First-principles data

interstitial oxygen in the asymmetric Σ75 52.2° grain boundary (3 -4 0)/(2 -11 10) of body-centred cubic molybdenum, position 104 in the MLIP stability order of 142 sites (most stable = 1), coverage of 0.67 solute atoms per nm² by r2SCAN (remark: not checked against measurements) → energy of segregation from the most favorable bulk Mo site (negative for exothermic segregation) -0.95 eV